Calculated properties

optB88-vdW//rev-vdW-DF2 run on NH₃ adsorbed on (0001)-oriented ruthenium after prior adsorption of 1.9 C₅H₅ groups per nm², supercell area of 1.59 nm² (remark: the same calculation in rev-vdW-DF2 missed its lab check on clean surfaces; the clean surface's cell may differ in width) finished: adsorption energy difference from the bare surface (positive if weaker) = 0.35 eV
rev-vdW-DF2 run on MoOBr₂* on O-precovered Mo(110), 8.0 O nm⁻², supercell area of 1.12 nm² (remark: this method missed its lab check on clean surfaces; an adsorbed state may be short-lived) finished: adsorption energy difference from the bare surface (positive if weaker) = 1.29 eV